PET-OMat-S (machine-learned potential) run on Mn3Al2B2 (1 0 0) [Cmmm], d_slab = 4.3 Å finished: specific surface energy = 2.60 J/m^2
r2SCAN run on Ag3Al7 [C2/m], (110) surface, 8.7 Å film finished: specific surface energy = 0.85 J/m^2
BEEF-vdW run on NiAgSe3 (0 1 0) [C2/m], d_slab = 5.8 Å (remark: doubtful: it includes the strain energy of another functional's geometry) finished: specific surface energy = 0.50 J/m^2
HSEsol run on TiV2 [I4/mmm], (110) surface, 6.4 Å film (remark: doubtful: it includes the strain energy of another functional's geometry) finished: specific surface energy = 2.62 J/m^2
r2SCAN run on AgAlO2 [I-42d], (110) surface, 5.2 Å film finished: specific surface energy = 1.50 J/m^2
PET-OMat-S (machine-learned potential) run on Y3Co2Ni [P4/mmm], (110) surface, 7.0 Å film finished: specific surface energy = 1.20 J/m^2
PET-OMAD-S (machine-learned potential) run on LaCuGa [P-62m], (10-10) surface, 18.2 Å film finished: specific surface energy = 1.02 J/m^2
SCAN+rVV10 run on KFeAs (1 0 0) [P4/nmm], d_slab = 9.6 Å (remark: doubtful: it includes the strain energy of another functional's geometry) finished: specific surface energy = 0.37 J/m^2
PBEsol run on HfTiN (0 0 1) [C2/m], d_slab = 9.7 Å finished: specific surface energy = 2.12 J/m^2
r2SCAN run on Ti2Pd2InBi (1 1 0) [I-42d], d_slab = 8.8 Å finished: specific surface energy = 1.50 J/m^2
r2SCAN run on La2AlSi (0 1 0) [P21/m], d_slab = 12.2 Å finished: specific surface energy = 0.99 J/m^2
PET-OMat-S (machine-learned potential) run on dimanganese boride (0 1 0) [Fddd], d_slab = 3.5 Å finished: specific surface energy = 2.99 J/m^2
AM05 run on Au2Sn3 (10-11) [R-3c], d_slab = 11.7 Å (remark: doubtful: it includes the strain energy of another functional's geometry) finished: specific surface energy = 0.47 J/m^2
BEEF-vdW run on TlAsTe2 (11-20) [R3m], d_slab = 8.3 Å (remark: doubtful: it includes the strain energy of another functional's geometry) finished: specific surface energy = 0.17 J/m^2
PBEsol run on CsUAuSe3 [Cmcm], (110) surface, 8.0 Å film finished: specific surface energy = 0.49 J/m^2
r2SCAN run on TaNbN (0 1 0) [P21/m], d_slab = 7.7 Å finished: specific surface energy = 2.80 J/m^2
rMS-RPBEl run on CdZn2STe2 [I-4m2], (100) surface, 8.4 Å film (remark: doubtful: it includes the strain energy of another functional's geometry) finished: specific surface energy = 0.13 J/m^2
optB86b-vdW run on YZr2N3 (0 0 1) [I4/mmm], d_slab = 20.9 Å (remark: doubtful: it includes the strain energy of another functional's geometry) finished: specific surface energy = 1.89 J/m^2
PBEsol+SOC run on Ba2NiN2 (0 0 1) [I4/mmm], d_slab = 18.9 Å (remark: doubtful: it includes the strain energy of another functional's geometry) finished: specific surface energy = 0.59 J/m^2
LDA run on MgY2F8 (0 0 1) [C2/m], d_slab = 4.3 Å (remark: doubtful: it includes the strain energy of another functional's geometry) finished: specific surface energy = 0.46 J/m^2
MS0 run on tin(IV) sulfide (1 1 0) [I-42d], d_slab = 8.1 Å finished: specific surface energy = 0.60 J/m^2
r2SCAN run on SrMgSn (0 1 0) [Pnma], d_slab = 4.9 Å finished: specific surface energy = 0.78 J/m^2
r2SCAN run on Rb2RuCl4Br2 (1 0 0) [I4/mmm], d_slab = 14.2 Å (remark: doubtful: the reference from which the result counts may be unsound) finished: specific surface energy = 0.09 J/m^2
MACE-MPA-0 (machine-learned potential) run on Mg5Pd4Ni (1 1 0) [P4/mmm], d_slab = 8.5 Å finished: specific surface energy = 1.09 J/m^2
r²SCAN+D3(BJ)-ATM+SOC run on ordered In0.8Al0.2As0.2Sb0.8 (1 0 0) [Imm2], d_slab = 9.0 Å (remark: doubtful: it includes the strain energy of another functional's geometry) finished: specific surface energy = 0.58 J/m^2
PET-MAD-S 1.6 (machine-learned potential) run on Y3GeC (1 0 0) [Cmcm], d_slab = 5.5 Å (remark: doubtful: the cells may differ in a second way, such as a distortion that only some of them made, so their differences needn't come from the stated change) finished: specific surface energy = 1.36 J/m^2
r2SCAN run on PtCu2 (1 1 0) [I41/amd], d_slab = 7.8 Å finished: specific surface energy = 1.98 J/m^2
PBEsol run on Hf5PtZn4 (1 0 1) [P4/mmm], d_slab = 9.7 Å finished: specific surface energy = 2.06 J/m^2
PET-OMat-S (machine-learned potential) run on Co4Ni (0 1 0) [Immm], d_slab = 7.0 Å finished: specific surface energy = 2.57 J/m^2
HSE06 run on NaCd2InS4 (1 0 0) [I-42m], d_slab = 12.1 Å finished: specific surface energy = 0.56 J/m^2
PBEsol run on Pt2Pd [I4/mmm], (110) surface, 5.9 Å film finished: specific surface energy = 2.17 J/m^2
HSE06 run on Ta3Mo (0 1 0) [P21/m], d_slab = 9.2 Å (remark: doubtful: it includes the strain energy of another functional's geometry) finished: specific surface energy = 2.75 J/m^2